MgZn4SSe4 [I-4m2] (-1% uniaxial strain along [001]) was studied in vdW-DF3-opt2, where its volume equals 22.7 Å³ per atom.

W2CSi [Pmn21] was studied in HSE06, where its density of states within about 0.2 eV of the Fermi level equals 0.345 states/eV per atom.

HfZrO [P3m1] was studied in PBEsol (remark: without LO-TO splitting), where its top optical phonon equals 414 cm⁻¹.

Within rVV10, monoclinic tritin tetroxide (Sn3O4) [P21/c] (ε_biax = +2.4% in the (100) plane) is found to have a lowest optical phonon at the zone centre (negative if imaginary) of 70.28 cm⁻¹.